Computed values

[PET-OMat-S (machine-learned potential)] AuBSe2 (space group I-42d, no. 122) (remark: without LO-TO splitting): highest Γ-point phonon frequency = 536 cm-1
[HSE] CuV3O8 (space group C2/m, no. 12), (010) plane strained biaxially by -0.5% (remark: doubtful: the result may have an error that comes from the set-up or the analysis): magnetic moment per atom = 0.00 μB per atom
[GGA-PBEsol] MgLa3S (space group Pmmm, no. 47): theoretical band gap = 0.00 eV
[SevenNet-l3i5 (machine-learned potential)] Ba8Cu3Ag3Zn2 (space group P1, no. 1): formation energy per atom = -0.19 eV atom⁻¹